Calculated properties

thermal ALD of Ir on Ir(100) using Ir(hfac)(CO)$_{2}$ followed by Si$_{2}$H$_{6}$ (doses: 10 Pa for 2 s then 100 Pa for 10 s, with 5 s purges, hfac: hexafluoroacetylacetonate) was studied in a mean-field microkinetic model on optB88-vdW//rev-vdW-DF2 (worse than guessing on published processes) (remark: this model missed its lab check; the model has no sink for the precursor's carbon, so any that stays limits growth; no growth of Ir, with solid SiC favoured; that may be false, as this functional puts deposition too far uphill), where its net Ir atom uptake per ALD cycle at 200 °C equals 0.00 atoms/nm², its net Ir atom uptake per ALD cycle at 300 °C equals 0.00 atoms/nm² and its net Ir atom uptake per ALD cycle at 400 °C equals 0.00 atoms/nm².
Within a mean-field microkinetic model on RPBE//rev-vdW-DF2 (worse than guessing on published processes), thermal ALD of IrSi on Si-terminated IrSi(011) (b < a < c setting) using CpIr(C2H4)2 followed by SiH$_{3}$CH$_{3}$ (doses: 10 Pa for 2 s then 100 Pa for 10 s, with 5 s purges) (remark: this model missed its lab check; growth from the precursor alone may be false; the model has no sink for the precursor's carbon, so any that stays limits growth; no growth of IrSi; that may be false, as this functional puts deposition too far uphill; not yet steady) is found to have a net Ir atom uptake per ALD cycle at 100 °C of 0.00 atoms/nm² and a net Si atom uptake per ALD cycle at 100 °C of 0.010 atoms/nm².